formula	symmetry	method	lowest optical phonon at the zone centre (negative if imaginary) [cm⁻¹]
C1 O1 V2	P-6m2	SevenNet-0 (machine-learned potential)	-240.1